{"compound": "a Ge dangling bond (backed by three Ge) with added OH near the interface of HfO2 on Ge(001)", "system": "0.6 Å into the Ge from interface 2, the lower (001) face of Ge against HfO2", "method": "TASK", "remark": "one site in one model; one charge is only metastable; a lower structure may be missing; the passivant also bonds to other atoms; the passivant doesn't stay bonded at the defect; the defect moves or rebonds away from this site; a nearby site is lower; a lower state of another sort isn't counted; its depth differs with its charge; the same calculation in HSE06 missed its lab check", "ε(0/-2) − E_VBM, Ge [eV]": 0.94}
{"compound": "near-interface Ge dangling bond with three Ge back-bonds at GeO2/Ge(110)", "system": "at a depth of 0.9 Å in the Ge from interface 1", "method": "HSE", "remark": "one site in one model; this method failed its lab check on Si and SiC", "ε(0/-1) − E_VBM, Ge [eV]": 0.11, "trap level depth Ec − Et for the 0/-1 transition, relative to Ec of germanium [eV]": 0.56, "(0/-1) charge transition level above the a-GeO2 VBM [eV]": 3.30, "CTL (0/-1) depth below the a-GeO2 CBM [eV]": 1.88}